Simulation summary

compound	space group	case	functional	remark	effective mass of electrons [m0]
Al₈As₇Sb	Pm	ε_[010] = +2.4%, uniaxial	r²SCAN	-	0.31
MgZnO₂	Pmc2₁	ε_[100] = +0.8%, uniaxial	r²SCAN	-	0.30
Sr₂PbTi₃O₉	P4/mmm	-	GGA-PBE	-	0.63
YBiO2Te	I4mm	-	GGA-PBE	-	0.18
GaAlN₂	P3m1	-	vdW-DF2	-	0.25
YSc₂Ga₃N₆	Cm	-	LDA	-	0.51
Ge₃Si₃N₈	R3̄m	-	GGA-PBE	-	0.35
AlB₅P₆	P6̄2m	-	PBE+D3(BJ)	doubtful	0.29
Ge3Si13	Cm	-1% uniaxial strain along [100]	GGA-PBE	doubtful	0.28
NaAgCl2	P-3m1	-	GGA-PBEsol	-	0.39
SnPtS2Se2	-	sheet, +2% uniaxial strain in its plane, at right angles to a shortest lattice vector	GLLB-SC	-	0.50
Ge2CO2	I-4m2	-	PBE+D3(BJ)	-	0.27